Computed values

Q: What does r2SCAN+rVV10 give for orthorhombic gadolinium lutetium sulfide (Gd3LuS6) in Pmma?
A: The bulk modulus B0 is 83 GPa.